We ran rev-vdW-DF2 on Ba2TiNbS6 [P-3m1] (remark: doubtful: it includes the strain energy of another functional's geometry) and found that its BaTiS3–BaNbS3 mixing energy (P63/mmc endmembers as reference) is -20.69 meV per atom.